compound; case; theory; remark; d_min(Co–Si), adsorbate Co to surface Si [Å]; shortest bond from adsorbate Co to surface Co [Å]; d_min(Cl–Si), adsorbate Cl to surface Si [Å]; longest cobalt-chlorine bond length in the adsorbate [Å]
CoCl2 adsorbed on Si-terminated CoSi2(111) precovered with 9.0 Cl per nm²; 1.12 nm² cell; rev-vdW-DF2; "the surface itself rearranges; the layer rearranges into a higher form than its reference, and a lower one may exist; an adsorbed state may be short-lived; may include a further rebuilding of the surface"; 2.27; 2.60; 2.13; 2.45